| Crystal | Space group | System | Functional | Remark | Conduction-band effective mass [m₀] |
|---|---|---|---|---|---|
| Ba₂InSbSe₅ | #36 | -1.5% biaxial strain parallel to (001) | LDA | - | 0.19 |
| Na₂TaO₃ | #12 | - | r2SCAN | - | 2.15 |
| HfP₂S₆ | #43 | -1% biaxial strain parallel to (001) | TPSS | doubtful | 1.92 |
| Hf2ZrTiO8 | Pmm2 | - | PBE | - | 1.32 |
| ZrHf2SiO8 | P2 | - | PBE | - | 1.27 |
| ZnPb₃O₄ | #99 | uniaxially strained by -0.5% along [100] | r²SCAN+rVV10 | - | 0.46 |
| Mg₅CdO₆ | #12 | +1.5% biaxial strain parallel to (001) | PBE | - | 0.32 |
| Ga₆P₄SbAs | #8 | - | PBE | - | 0.10 |